When Ni3Te4Se2 (space group C2/m) is calculated with r2SCAN, the 3d orbital population per Ni atom (occupied states) is 8.8, the mean energy of the filled nickel 3d states measured from the Fermi level is -2.49 eV, the 5s orbital population per Te atom (occupied states) is 1.9, the mean energy of the filled tellurium 5s states measured from the Fermi level is -12.00 eV, the 5p orbital population per Te atom (occupied states) is 4.1 and the mean energy of the filled tellurium 5p states measured from the Fermi level is -3.94 eV. When Sc3ZrAl2 (space group P4/mmm) is calculated with r2SCAN, the 3d orbital population per Sc atom (occupied states) is 1.9, the mean energy of the filled scandium 3d states measured from the Fermi level is -1.48 eV, the 4d orbital population per Zr atom (occupied states) is 3.2, the mean energy of the filled zirconium 4d states measured from the Fermi level is -1.11 eV, the 3p orbital population per Al atom (occupied states) is 2.5 and the mean energy of the filled aluminum 3p states measured from the Fermi level is -2.45 eV. We ran r2SCAN on ZrCoGe2 (space group P4/nmm) and found that its 4p orbital population per Ge atom (occupied states) is 2.9 and its mean energy of the filled germanium 4p states measured from the Fermi level is -3.32 eV. When Na2Cu2PuS4 (space group C2/m) is calculated with r2SCAN, the 3d orbital population per Cu atom (occupied states) is 9.7, the VBM-referenced center of mass of the occupied Cu 3d partial DOS is -2.17 eV, the 6d orbital population per Pu atom (occupied states) is 2.5, the 5f orbital population per Pu atom (occupied states) is 5.1, the VBM-referenced center of mass of the occupied Pu 5f partial DOS is -1.46 eV and the 3p orbital population per S atom (occupied states) is 4.8. When Cu4GeP8 (space group I4_1/a) is calculated with r2SCAN, the 3p orbital population per P atom (occupied states) is 3.6 and the VBM-referenced center of mass of the occupied P 3p partial DOS is -4.39 eV. When V2CuSn (space group P4/mmm) is calculated with r2SCAN, the 3d orbital population per V atom (occupied states) is 4.0, the mean energy of the filled vanadium 3d states measured from the Fermi level is -1.78 eV, the 3d orbital population per Cu atom (occupied states) is 9.7, the mean energy of the filled copper 3d states measured from the Fermi level is -3.51 eV, the 5s orbital population per Sn atom (occupied states) is 1.4 and the mean energy of the filled tin 5s states measured from the Fermi level is -8.66 eV. We ran r2SCAN on Au3GaBi2 (space group Imm2) and found that its 6s orbital population per Bi atom (occupied states) is 1.9, its mean energy of the filled bismuth 6s states measured from the Fermi level is -10.92 eV, its 6p orbital population per Bi atom (occupied states) is 3.1 and its mean energy of the filled bismuth 6p states measured from the Fermi level is -3.36 eV. When Sr2Ir3PdSn4 (space group P-4m2) is calculated with r2SCAN, the 5p orbital population per Sn atom (occupied states) is 2.8 and the mean energy of the filled tin 5p states measured from the Fermi level is -3.34 eV. When Ba3Ce2ThBi6 (space group C2/m) is calculated with r2SCAN+rVV10, the 5p orbital population per Ba atom (occupied states) is 6.0, the mean energy of the filled barium 5p states measured from the Fermi level is -13.36 eV, the 5d orbital population per Ce atom (occupied states) is 2.1, the 4f orbital population per Ce atom (occupied states) is 1.1, the mean energy of the filled cerium 4f states measured from the Fermi level is -0.52 eV and the 6d orbital population per Th atom (occupied states) is 2.5. When SrYPd2In4 (space group Amm2) is calculated with r2SCAN, the 5p orbital population per In atom (occupied states) is 2.3 and the mean energy of the filled indium 5p states measured from the Fermi level is -2.64 eV. When KTlTaBr6 (space group P-31c) is calculated with r2SCAN+rVV10, the 4p orbital population per Br atom (occupied states) is 5.4 and the VBM-referenced center of mass of the occupied Br 4p partial DOS is -3.78 eV. When La4Pd12Ga (space group Im-3m) is calculated with r2SCAN, the 4s orbital population per Ga atom (occupied states) is 1.2, the mean energy of the filled gallium 4s states measured from the Fermi level is -7.40 eV, the 4p orbital population per Ga atom (occupied states) is 2.2 and the mean energy of the filled gallium 4p states measured from the Fermi level is -3.14 eV. We ran r2SCAN on Sr3Ir4Si4 (space group Immm) and found that its 5d orbital population per Ir atom (occupied states) is 8.3, its mean energy of the filled iridium 5d states measured from the Fermi level is -2.87 eV, its 3p orbital population per Si atom (occupied states) is 3.0 and its mean energy of the filled silicon 3p states measured from the Fermi level is -3.51 eV. We ran r2SCAN on Mn2S3 (space group R-3) and found that its 3d orbital population per Mn atom (occupied states) is 5.3, its mean energy of the filled manganese 3d states measured from the Fermi level is -3.62 eV, its 3p orbital population per S atom (occupied states) is 4.8 and its mean energy of the filled sulfur 3p states measured from the Fermi level is -3.68 eV. When NaAlGe2O6 (space group C2/c) is calculated with r2SCAN, the 3p orbital population per Al atom (occupied states) is 0.7, the VBM-referenced center of mass of the occupied Al 3p partial DOS is -2.91 eV, the 4s orbital population per Ge atom (occupied states) is 0.5, the VBM-referenced center of mass of the occupied Ge 4s partial DOS is -7.14 eV, the 4p orbital population per Ge atom (occupied states) is 1.0 and the VBM-referenced center of mass of the occupied Ge 4p partial DOS is -3.80 eV. When Ti6PtBi (space group Pm-3) is calculated with r2SCAN, the 3d orbital population per Ti atom (occupied states) is 3.0, the mean energy of the filled titanium 3d states measured from the Fermi level is -1.29 eV, the 5d orbital population per Pt atom (occupied states) is 8.8, the mean energy of the filled platinum 5d states measured from the Fermi level is -3.91 eV, the 6s orbital population per Bi atom (occupied states) is 1.6 and the mean energy of the filled bismuth 6s states measured from the Fermi level is -12.32 eV. We ran r2SCAN on Sr3W5N12 (space group Ia-3d) and found that its 5d orbital population per W atom (occupied states) is 3.4, its VBM-referenced center of mass of the occupied W 5d partial DOS is -3.77 eV, its 2p orbital population per N atom (occupied states) is 4.2 and its VBM-referenced center of mass of the occupied N 2p partial DOS is -2.47 eV. We ran r2SCAN on Ba2SrGa (space group P4/mmm) and found that its 5p orbital population per Ba atom (occupied states) is 6.0, its mean energy of the filled barium 5p states measured from the Fermi level is -14.29 eV, its 4s orbital population per Ga atom (occupied states) is 1.8, its mean energy of the filled gallium 4s states measured from the Fermi level is -5.62 eV, its 4p orbital population per Ga atom (occupied states) is 3.0 and its mean energy of the filled gallium 4p states measured from the Fermi level is -0.99 eV. We ran r2SCAN on Nb2CoGe (space group P2_1/m) and found that its 4d orbital population per Nb atom (occupied states) is 4.3, its mean energy of the filled niobium 4d states measured from the Fermi level is -2.37 eV, its 3d orbital population per Co atom (occupied states) is 7.7, its mean energy of the filled cobalt 3d states measured from the Fermi level is -2.55 eV, its 4s orbital population per Ge atom (occupied states) is 1.3 and its mean energy of the filled germanium 4s states measured from the Fermi level is -9.59 eV. We ran r2SCAN on Pt2AuIn (space group I4/mmm) and found that its 5d orbital population per Pt atom (occupied states) is 9.1, its mean energy of the filled platinum 5d states measured from the Fermi level is -2.99 eV, its 5d orbital population per Au atom (occupied states) is 9.7, its mean energy of the filled gold 5d states measured from the Fermi level is -4.63 eV, its 5s orbital population per In atom (occupied states) is 1.2 and its mean energy of the filled indium 5s states measured from the Fermi level is -6.78 eV. We ran r2SCAN on Tb3WB7 (space group Cmcm) and found that its 5d orbital population per Tb atom (occupied states) is 2.1, its mean energy of the filled terbium 5d states measured from the Fermi level is -3.05 eV, its 5d orbital population per W atom (occupied states) is 4.7, its mean energy of the filled tungsten 5d states measured from the Fermi level is -3.47 eV, its 2p orbital population per B atom (occupied states) is 2.4 and its mean energy of the filled boron 2p states measured from the Fermi level is -3.73 eV. When Ba3GaAs3 (space group Cmce) is calculated with r2SCAN+rVV10, the 5p orbital population per Ba atom (occupied states) is 6.0, the VBM-referenced center of mass of the occupied Ba 5p partial DOS is -13.18 eV, the 4s orbital population per Ga atom (occupied states) is 1.1, the VBM-referenced center of mass of the occupied Ga 4s partial DOS is -6.71 eV, the 4p orbital population per Ga atom (occupied states) is 2.1 and the 4s orbital population per As atom (occupied states) is 1.7. When FeCo2Pt8 (space group C2/m) is calculated with r2SCAN, the 3d orbital population per Fe atom (occupied states) is 6.4, the mean energy of the filled iron 3d states measured from the Fermi level is -3.90 eV, the 3d orbital population per Co atom (occupied states) is 7.6, the mean energy of the filled cobalt 3d states measured from the Fermi level is -2.81 eV, the 5d orbital population per Pt atom (occupied states) is 9.0 and the mean energy of the filled platinum 5d states measured from the Fermi level is -3.59 eV. When Sc3HfBi4 (space group Cmmm) is calculated with r2SCAN+rVV10, the 3d orbital population per Sc atom (occupied states) is 1.8, the mean energy of the filled scandium 3d states measured from the Fermi level is -2.46 eV, the 5d orbital population per Hf atom (occupied states) is 2.9, the 6s orbital population per Bi atom (occupied states) is 1.7, the mean energy of the filled bismuth 6s states measured from the Fermi level is -11.57 eV and the 6p orbital population per Bi atom (occupied states) is 3.9. When BaZn3Al3 (space group P2_1/m) is calculated with r2SCAN, the 5p orbital population per Ba atom (occupied states) is 6.0, the mean energy of the filled barium 5p states measured from the Fermi level is -13.75 eV, the 3d orbital population per Zn atom (occupied states) is 9.9, the mean energy of the filled zinc 3d states measured from the Fermi level is -7.72 eV, the 3p orbital population per Al atom (occupied states) is 2.8 and the mean energy of the filled aluminum 3p states measured from the Fermi level is -3.40 eV. We ran r2SCAN+rVV10 on Cs4PbU3S12 (space group Im-3m) and found that its 5f orbital population per U atom (occupied states) is 2.8, its VBM-referenced center of mass of the occupied U 5f partial DOS is -1.50 eV, its 3p orbital population per S atom (occupied states) is 4.4 and its VBM-referenced center of mass of the occupied S 3p partial DOS is -1.94 eV. When AgIn2Ga2 (space group P4/mbm) is calculated with r2SCAN, the 4s orbital population per Ga atom (occupied states) is 1.2, the mean energy of the filled gallium 4s states measured from the Fermi level is -5.94 eV, the 4p orbital population per Ga atom (occupied states) is 2.1 and the mean energy of the filled gallium 4p states measured from the Fermi level is -3.64 eV. When Bi2(SO4)3 (space group C2/c) is calculated with r2SCAN, the 6s orbital population per Bi atom (occupied states) is 1.9, the VBM-referenced center of mass of the occupied Bi 6s partial DOS is -7.87 eV, the 6p orbital population per Bi atom (occupied states) is 1.1, the VBM-referenced center of mass of the occupied Bi 6p partial DOS is -5.28 eV, the 3p orbital population per S atom (occupied states) is 1.2 and the VBM-referenced center of mass of the occupied S 3p partial DOS is -6.10 eV. We ran r2SCAN on Aurivillius-phase BaBi2Ta2O9 (space group I4/mmm) and found that its 5p orbital population per Ba atom (occupied states) is 5.9, its VBM-referenced center of mass of the occupied Ba 5p partial DOS is -10.03 eV, its 6s orbital population per Bi atom (occupied states) is 1.8, its VBM-referenced center of mass of the occupied Bi 6s partial DOS is -8.85 eV, its 6p orbital population per Bi atom (occupied states) is 1.3 and its VBM-referenced center of mass of the occupied Bi 6p partial DOS is -3.74 eV. When UScPt6 (space group P4/mmm) is calculated with r2SCAN, the 6d orbital population per U atom (occupied states) is 3.1, the mean energy of the filled uranium 6d states measured from the Fermi level is -4.21 eV, the 5f orbital population per U atom (occupied states) is 2.8, the mean energy of the filled uranium 5f states measured from the Fermi level is -1.51 eV, the 3d orbital population per Sc atom (occupied states) is 1.8 and the mean energy of the filled scandium 3d states measured from the Fermi level is -3.27 eV. We ran r2SCAN on BaCaRhIn2 (space group P4/mmm) and found that its 5p orbital population per In atom (occupied states) is 2.5 and its mean energy of the filled indium 5p states measured from the Fermi level is -1.84 eV. When Rh3AuGe4 (space group Pm) is calculated with r2SCAN, the 4d orbital population per Rh atom (occupied states) is 8.4, the mean energy of the filled rhodium 4d states measured from the Fermi level is -3.01 eV, the 5d orbital population per Au atom (occupied states) is 9.5, the mean energy of the filled gold 5d states measured from the Fermi level is -5.66 eV, the 4s orbital population per Ge atom (occupied states) is 1.4 and the mean energy of the filled germanium 4s states measured from the Fermi level is -9.16 eV.